YScSi2O7 (C2), -1% uniaxial strain along [100]
functional: HSE
computed Eg^dir: 6.857 eV